Calculated properties

| crystal | system | functional | remark | E$_{sol}$(Lu), bixbyite Lu$_2$O$_3$ consumed, monoclinic ZrO$_2$ released [eV per Lu] | magnitude of the doping-induced change in the vacuum-level step [eV] |
|---|---|---|---|---|---|
| a free-standing (100) film of 6 cation layers cut from polar orthorhombic (Pca21) ZrO2 | polar axis c, 1×2 cell, bare, doped with 2 Lu for Zr and 1 O vacancy per 51 Å² cell, dopants in the middle layers | PBEsol on r2SCAN+rVV10 geometries | not checked against measurements; the doped film is only metastable; includes a rearrangement of a face | 0.473 | 0.26 |